Computed values

compound & system & method & remark & result \\
\hline
decomposition of surface-bound MoO$_2$Br$_2$ to surface-bound MoOBr$_2$ and O on Mo(321) with 16.2 coadsorbed B atoms per nm² & supercell area of 1.11 nm² & harmonic transition-state theory on r²SCAN+rVV10//rev-vdW-DF2 & the same calculation in rev-vdW-DF2 missed its lab check on clean surfaces' barriers; the barrier may be too high, as the path starts above the reactants' lowest state; the surface itself rearranges; the layer rearranges into a higher form than its reference, and a lower one may exist; the search may have missed a lower arrangement of the layer; a lower path, on which other bonds change too, may exist; may be too fast, as any rise to the separated fragments isn't counted; further bonds break past the saddle & log10 of the reaction probability per collision from the gas (300 °C) 0.0 \\
reaction CH$_3$CH$_2$OH* → CH$_3$CHOH* + H* on Ru(0001) precovered with 1.3 hfac per nm² & 1.59 nm² cell, hfac: hexafluoroacetylacetonate & harmonic transition-state theory on r²SCAN+rVV10//rev-vdW-DF2 & the same calculation in rev-vdW-DF2 missed its lab check on clean surfaces' barriers; any barrier to entering the layer is left out & log10 of the reaction probability per collision from the gas (300 °C, if the layer doesn't block it) 0.0 \\